DFT results

α-cristobalite SiO2(101) with a single-silanol density of 4.9 nm⁻², band of the Hf-N stretch of N bonded to two C and Hf (mixed with the rock of CH3 bonded to N; one mode per cell) at the reacting site after the step O-H* + HfCp(NMe2)3 → O-Hf(C5H5)(NMe2)2* + HNMe2, 1.6 nm² per periodic cell; r2SCAN+rVV10 (remark: not checked against measurements; the product may have lower forms); infrared intensity per cell for polarization perpendicular to the surface 0.1 km/mol
Si(100)-(2×1):H,NH2 (one of each per dimer, NH2 at the same end of every dimer in a row), band of the antisymmetric N-H stretch of NH2 bonded to Si (4 modes per cell) at the reacting site before the step N-H* + MoO2Cl2 → N-MoO2Cl* + HCl, 1.2 nm² per periodic cell; rev-vdW-DF2 (remark: not checked against measurements); infrared intensity per cell for polarization perpendicular to the surface 3.0 km/mol